{"compound": "CdI2-type NiO2", "method": "PBEsol0", "calculated widest gap near the Fermi level [eV]": 3.023, "calculated gap between filled and empty levels [eV]": 3.023}
{"compound": "MnIrCoAl", "space_group": "F-43m, no. 216", "system": "neutral Va_Ir defect, 32-atom supercell, elemental reference states", "method": "HSE06", "remark": "doubtful: it includes the strain energy of another functional's geometry", "defect formation energy [eV]": 2.32}